DFT results

DFT-r2SCAN gives an isolated Pd impurity in tetragonal Ta5Si3 a solution enthalpy ΔH_sol of palladium of 0.09 eV, a solution energy of Pd at the solubility limit of 0.91 eV and a Pd impurity relaxation volume Ω_rel of -1.8 Å3.
DFT-r2SCAN predicts that an isolated Pd impurity in Fe5Co4 in #139 has a solution enthalpy ΔH_sol of palladium of 0.38 eV, a solution energy of Pd at the solubility limit of 0.56 eV and a Pd impurity relaxation volume Ω_rel of 5.0 Å3.